Simulation summary

transition-state theory on optB88-vdW//r2SCAN+rVV10 (no better than guessing on published processes) gives the initial uptake of tricarbonyl(trimethylenemethane)ruthenium with no inhibitor on bare Ru(0001) versus amorphous Si3N4 with 4.3 F and 4.3 NH per nm² (precursor gas at 10 Pa) (remark: r2SCAN+rVV10 missed its lab check on sticking probabilities; first steps on ideal surfaces, not a film's selectivity; one patch of a glass that a learned potential made; the slab has a lower form; this approach missed its lab check on selectivity; uptake on Ru(0001) may be too high; uptake on fluorinated Si3N4 may be too low) a log10 of the uptake rate on Ru(0001) over that on fluorinated Si3N4 (150 °C) of 12.7.